Calculated properties

| crystal | space group | method | result |
|---|---|---|---|
| rhombohedral Mg2GeBi | R3m, rhombohedral | r2SCAN+rVV10 | Ge 4s projected DOS at the Fermi level (states/eV per Ge atom) 0.018; Ge 4p projected DOS at the Fermi level (states/eV per Ge atom) 0.36; Bi 6s projected DOS at the Fermi level (states/eV per Bi atom) 0.010; Bi 6p projected DOS at the Fermi level (states/eV per Bi atom) 0.54 |
| ZrSnS2 | R-3m | DFT-r2SCAN | Zr 4d projected DOS at the Fermi level (states/eV per Zr atom) 1.05; Sn 5s projected DOS at the Fermi level (states/eV per Sn atom) 0.070; Sn 5p projected DOS at the Fermi level (states/eV per Sn atom) 0.54; S 3p projected DOS at the Fermi level (states/eV per S atom) 0.11 |
| orthorhombic Ni4Ca3P4 | Immm, orthorhombic | DFT-r2SCAN | Ca 3d projected DOS at the Fermi level (states/eV per Ca atom) 0.27; Ni 3d projected DOS at the Fermi level (states/eV per Ni atom) 0.75; P 3p projected DOS at the Fermi level (states/eV per P atom) 0.42 |
| hexagonal Ga3Nb2Hf3 | P6_3/mcm, hexagonal | DFT-r2SCAN | Hf 5d projected DOS at the Fermi level (states/eV per Hf atom) 0.31; Nb 4d projected DOS at the Fermi level (states/eV per Nb atom) 0.66; Ga 4s projected DOS at the Fermi level (states/eV per Ga atom) 0.006; Ga 4p projected DOS at the Fermi level (states/eV per Ga atom) 0.18 |
| CoNbTe2 | Cmce | r2SCAN+rVV10 | Co 3d projected DOS at the Fermi level (states/eV per Co atom) 0.83; Nb 4d projected DOS at the Fermi level (states/eV per Nb atom) 0.83; Te 5s projected DOS at the Fermi level (states/eV per Te atom) 0.008; Te 5p projected DOS at the Fermi level (states/eV per Te atom) 0.20 |
| monoclinic AgRu2La4 | Cc, monoclinic | DFT-r2SCAN | La 5d projected DOS at the Fermi level (states/eV per La atom) 0.64; La 4f projected DOS at the Fermi level (states/eV per La atom) 0.058; Ru 4d projected DOS at the Fermi level (states/eV per Ru atom) 0.26; Ag 4d projected DOS at the Fermi level (states/eV per Ag atom) 0.029 |
| ZrCuAgZn | F-43m | DFT-r2SCAN | Zr 4d projected DOS at the Fermi level (states/eV per Zr atom) 0.82; Cu 3d projected DOS at the Fermi level (states/eV per Cu atom) 0.10; Ag 4d projected DOS at the Fermi level (states/eV per Ag atom) 0.053; Zn 3d projected DOS at the Fermi level (states/eV per Zn atom) 0.007 |
| Y2AuGe | P21/m | DFT-r2SCAN | Y 4d projected DOS at the Fermi level (states/eV per Y atom) 1.04; Au 5d projected DOS at the Fermi level (states/eV per Au atom) 0.067; Ge 4s projected DOS at the Fermi level (states/eV per Ge atom) 0.017; Ge 4p projected DOS at the Fermi level (states/eV per Ge atom) 0.17 |
| Ag6Zn3Al | P21/m | DFT-r2SCAN | Ag 4d projected DOS at the Fermi level (states/eV per Ag atom) 0.040; Zn 3d projected DOS at the Fermi level (states/eV per Zn atom) 0.004; Al 3p projected DOS at the Fermi level (states/eV per Al atom) 0.36 |
| monoclinic InPtCa2O6 | P2_1/c, monoclinic | DFT-r2SCAN | Ca 3d projected DOS at the Fermi level (states/eV per Ca atom) 0.049; Pt 5d projected DOS at the Fermi level (states/eV per Pt atom) 1.48; In 5s projected DOS at the Fermi level (states/eV per In atom) 0.012; In 5p projected DOS at the Fermi level (states/eV per In atom) 0.021; O 2p projected DOS at the Fermi level (states/eV per O atom) 0.43 |
| tetragonal Ag4MgBa2Ge3 | P-4m2, tetragonal | DFT-r2SCAN | Ba 5d projected DOS at the Fermi level (states/eV per Ba atom) 0.46; Ag 4d projected DOS at the Fermi level (states/eV per Ag atom) 0.081; Ge 4s projected DOS at the Fermi level (states/eV per Ge atom) 0.038; Ge 4p projected DOS at the Fermi level (states/eV per Ge atom) 0.64 |
| Sc4InSbO | Cmcm | DFT-r2SCAN | Sc 3d projected DOS at the Fermi level (states/eV per Sc atom) 0.78; In 5s projected DOS at the Fermi level (states/eV per In atom) 0.010; In 5p projected DOS at the Fermi level (states/eV per In atom) 0.27; Sb 5s projected DOS at the Fermi level (states/eV per Sb atom) 0.007; Sb 5p projected DOS at the Fermi level (states/eV per Sb atom) 0.10; O 2p projected DOS at the Fermi level (states/eV per O atom) 0.041 |